{"compound": "bare (111) face of rhodium", "system": "tetrakis(dimethylamido)hafnium adsorbed on a full inhibitor layer of butanethiol (bound by BuSH → C4H9S* + ½ H2; 7.0 per nm²), less one molecule per cell,, 0.99 nm² cell, gas at 10 Pa", "method": "transition-state theory on optB88-vdW//r²SCAN+rVV10", "remark": "not checked against measurements; its electronic state is in doubt; r2SCAN+rVV10's magnetism here may be an artefact; the reference layer relaxed to a lower form; with estimated vibrations", "common logarithm of the fraction of sites occupied by the intact molecule at equilibrium at 250 °C, disregarding reactions": -7.5}
{"compound": "a-HfO2 (6.7 OH/nm²)", "system": "tris(cyclopentadienyl)lanthanum adsorbed on a full inhibitor layer of aniline (bound by aniline + OH* → C6H6N* + H2O; 4.2 per nm²), 1.19 nm² cell, gas at 10 Pa", "method": "transition-state theory on HSE06-D3(BJ)//r²SCAN+rVV10", "remark": "not checked against measurements; one patch of a glass that a learned potential made; with estimated vibrations", "common logarithm of the fraction of sites occupied by the intact molecule at equilibrium at 250 °C, disregarding reactions": -5.6}